Calculated properties

Compound  Symmetry  Case  Functional  Result  experiment
BaO<sub>4</sub>PtRb<sub>2</sub>  I-4m2  -  DFT-r2SCAN  min. optical phonon freq. at Γ (imag. as negative) 56.54 cm⁻¹  -
ordered InP$_{0.8}$Sb$_{0.2}$  I$\bar{4}$m2  (001) plane strained biaxially by -2%  DFT-r2SCAN  min. optical phonon freq. at Γ (imag. as negative) 36.97 cm⁻¹  -
In$_3$P$_2$Sb  Imm2  -  PET-MAD-S 1.6 (machine-learned potential)  min. optical phonon freq. at Γ (imag. as negative) 52.04 cm⁻¹; κ$_l$,avg (300 K) 16.27 W/m-K; average κ$_L$ at 300 K (isotopically pure) 16.39 W/m-K  -
Ga$_5$N$_2$As$_2$Sb  R3m  -  DFT-r2SCAN  min. optical phonon freq. at Γ (imag. as negative) 39.04 cm⁻¹  -
CdTl$_2$SiSe$_4$  I$\bar{4}$2m  -  PET-OMat-S (machine-learned potential)  min. optical phonon freq. at Γ (imag. as negative) 11.28 cm⁻¹  -
Li$_4$AuNI$_2$  Immm  -  DFT-PBEsol  min. optical phonon freq. at Γ (imag. as negative) -136.0 cm⁻¹  -
ordered Si$_{0.5}$Ge$_{0.5}$  P$\bar{6}$m2  shear strain of +2.4% between the [0001] and [11$\bar{2}$0] directions  DFT (LDA)  min. optical phonon freq. at Γ (imag. as negative) 61.18 cm⁻¹  -
2H-SiC  -  (11$\bar{2}$0) plane strained biaxially by +0.75%  DFT-PBEsol  min. optical phonon freq. at Γ (imag. as negative) 251.9 cm⁻¹; κ$_l$,avg (300 K) 435.6 W/m-K; basal-plane (⊥ c) lattice thermal conductivity at T = 300 K 456.3 W/m-K; κ$_{ph}$ ∥ c at 300 K 394.2 W/m-K; average κ$_L$ at 300 K (isotopically pure) 490.7 W/m-K  unstrained SiC (4H, P63mc): thermal conductivity 345 W/(m K) (single crystal, along c, 300 K, semi-insulating); unstrained SiC (6H, P63mc): thermal conductivity 490 W/(m K) (single crystal, in the basal plane, 300 K, high purity); unstrained SiC (phase not stated): thermal conductivity 4.9 W/(cm K) (substrate)